First-principles data

splitting of In(OH)2(H2O)-OIn(OH)2(H2O) (In2O3 model cluster) at the In–O bond by H2O2 (its O–O bond remaining unbroken) under aqueous conditions, 1 M etchant, 3 more waters treated explicitly, bond from the metal to the incoming group forms first; r2SCAN-D4/SMD//B3LYP-D4 (remark: this method missed its lab check; includes the metal's uptake of water; the metal may hold too few waters; forms with a further bridge, which can be much lower, were left out); ΔG of the reactant complex vs. separated reactants (25 °C) -42.8 kJ/mol; Gibbs free energy of the first transition state (In-O bond formation) relative to the separated reactants at 25 °C -30.1 kJ/mol; relative Gibbs energy of intermediate 1 (bond intact, new group other than H2O on the metal center, 25 °C, separated reactants = 0) -43.3 kJ/mol; ΔG(separated reactants → TS2) at 25 °C with 2 H transfers in TS2 -48.5 kJ/mol; G_rel of intermediate 2 after coordination of a new non-water ligand to the metal and before bond cleavage (25 °C, reference: separated reactants) -52.6 kJ/mol; ΔG‡ for In-O bond cleavage via TS3 measured from the separated reactants at 25 °C -13.1 kJ/mol
ZnInGaO4 (No. 160), In-site Si (SiIn); DD-RSH-CAM (remark: a further charge may be stable; this method missed its lab check); highest stable defect charge state 1 e; minimum stable charge q_min 0.00 e
the second transition state in the aqueous cleavage of the Si-N bond of SiF3-NHSiH3 (a cluster model of silicon nitride) by HF2⁻, no further explicit waters, etchant at 1 mol/L, associative path; at this point: Si-F forms and H transfer; B3LYP-D4/C-PCM; Si-N bond distance (bond to the leaving group) 1.854 angstrom; magnitude of the unstable-mode frequency 160 1/cm; d(Si–F) of the forming bond 2.677 angstrom; attack angle relative to the bond to the leaving group 62 deg
imidazole adsorbed on bare Cu2O(111), molecular adsorbate, areal density 0.81 nm⁻²; r2SCAN+rVV10; q_ads (Bader, net) 0.13 e; vacuum level shift upon adsorption -1.57 eV
reaction Rh(acac)(CO)2(g) + 3/4 chd(g) → Rh(s) + 5/4 C6H6(g) + 4 CO(g) + 11/4 H2(g), acac: acetylacetonate, chd: 1,3-cyclohexadiene; optB88-vdW//rev-vdW-DF2 (remark: this method missed its lab check, putting depositions too far uphill); electronic reaction energy ΔE_r 4.15 eV; thermodynamic driving force as ΔG of reaction at 200 °C, each gas at 1 bar -0.69 eV; thermodynamic driving force as ΔG of reaction at 300 °C, each gas at 1 bar -1.53 eV; thermodynamic driving force as ΔG of reaction at 400 °C, each gas at 1 bar -2.37 eV
a parallel bilayer of WSe2 in AbA BcB stacking, under a vertical pressure of 8 GPa, sites lettered from the bottom, anions in capitals; optB86b-vdW (remark: not checked against measurements); electrostatic potential jump from the vacuum below to the vacuum above -127.9 mV; rigid-layer shear (C) mode frequency 29.0 1/cm; rigid-layer compressional mode frequency 51.1 1/cm; energy separation of the two uppermost valence bands at the K point 162 meV; interlayer electrostatic potential difference (top minus bottom, averaged over each layer's atoms) -124.1 mV
neutral Nb atom interacting with a neutral In atom in vacuum, ΔE = E_pair − ΣE_atom, lowest electronic state identified; scalar-relativistic MP2 (remark: not checked against measurements); interaction energy at a separation of 0.9 Å 355.6 eV; interaction energy at a separation of 1 Å 225.7 eV; interaction energy at a separation of 1.1 Å 148.0 eV; interaction energy at a separation of 1.2 Å 98.95 eV; interaction energy at a separation of 1.3 Å 66.61 eV; interaction energy at a separation of 1.4 Å 44.89 eV
adsorbed CNH2 on Ni/Si-terminated NiSi(111); r2SCAN+rVV10//rev-vdW-DF2 (remark: the same calculation in rev-vdW-DF2 missed its lab check); formation energy relative to CH4(g), NH3(g) and H2(g) 1.34 eV
aqueous-phase scission of the gallium–oxygen bond in GaF2(H2O)-OGa(OH)2(H2O) (a molecular model for Ga2O3) by the HF2⁻ ion, 1 M etchant, 3 more waters treated explicitly, bond from the metal to the incoming group forms first; ωB97M-V/SMD//B3LYP-D4 (remark: this method missed its lab check; includes the metal's uptake of water; the metal may hold too few waters; forms with a further bridge, which can be much lower, were left out); E_el(product complex) − E_el(separated reactants) -114.0 kJ/mol
amorphous In-Ga-Zn-O (In:Ga:Zn = 1:1:4), O atom (bonded to 3 Zn; 3.13 Å from the defect) at an O vacancy holding one H (charge -1; as H on metal; the missing O was bonded to 1 In, 1 Ga and 2 Zn; nearest metals Zn at 1.6 Å, In at 1.6 Å, Zn at 2.1 Å, Zn at 2.4 Å and Ga at 2.9 Å); HSE06 on r2SCAN geometries (remark: such values missed their lab check; a learned potential made the glass; it may ionize in a larger cell; metals trap two of the electrons, and in HSE06 such forms are almost never as stable as charge +1); NQCC C_Q for ¹⁷O 3.40 MHz
the gas-phase dissociative ionization e⁻ + GeMe3(NC4H8) → GeMe3⁺ + NC4H8 + 2 e⁻, ligand: pyrrolidino; PBE0-D3(BJ)//ωB97X-D3(BJ) (remark: not checked against measurements); 0 K thermochemical limit for the reaction 9.32 eV
diffusion of the Ge interstitial or interstitialcy along the Σ19 (331)[1-10] symmetric tilt grain boundary in diamond-cubic Si, q = 0; DD-PBE0 (remark: not checked against measurements); E(segregated defect) − E(same defect in bulk Si) -1.41 eV
α-cristobalite SiO2(101) surface with 4.9 single silanol groups per nm², C atom (in C7H20HfN3; bonded to 2 H, N and C; one of 2 alike) of the adsorbed product of the step O-Hf(NEtMe)3* + MeNH2 → O-Hf(NHMe)(NEtMe)2* + HNEtMe (earlier: Hf(NEtMe)4 binds at O-H and loses NEtMe as HNEtMe), adsorbed at a surface density of 0.61 × 10¹⁴ per cm²; r2SCAN on r2SCAN+rVV10 geometries (remark: the product may have lower forms); Q_Bader of C (ground state) 0.40 e; Bader atomic charge q(C) in the core-hole final state, hole charge counted -0.72 e; Bader electrons gained by the adsorbate upon core-hole creation (overestimates the charge transfer) 0.07; spread of initial-state C 1s binding-energy shifts over like sites (maximum minus minimum) 0.09 eV
CuAl2 (310) surface (No. 140), outer planes as cut: Al/Al/Cu2/Al at depths of 0.0/0.1/0.4/0.6 Å, axes: 6.0 × 6.0 × 4.9 Å; rev-vdW-DF2 (remark: not checked against measurements); work function φ 4.6 eV
a-HfO2 (6.7 OH/nm²), reaction O-H* + Hf(NMe2)4 → O-Hf(NMe2)3* + HNMe2 (Hf(NMe2)4 = tetrakis(dimethylamido)hafnium), cell footprint 1.19 nm², gas pressure set to 10 Pa; transition-state theory on HSE06-D3(BJ)//r2SCAN+rVV10 (remark: r2SCAN+rVV10 missed its lab check on sticking probabilities; a lower path may exist; includes a rearrangement of the surface; one patch of a glass that a learned potential made; with estimated vibrations); E_a(from adsorbed state, 250 °C) in the Arrhenius rate law 0.14 eV; log10 of the rate constant from the adsorbed state in s⁻¹ at 250 °C 10.6
gas-phase silylation CoCp2 + SiH4 → Co(SiH3)Cp + CpH; r2SCAN-D4//ωB97X-D3(BJ) (remark: not checked against measurements; the saddle lies below the separated products); enthalpic barrier on the quartet potential energy surface at 298 K with respect to infinitely separated reactants 167.9 kJ/mol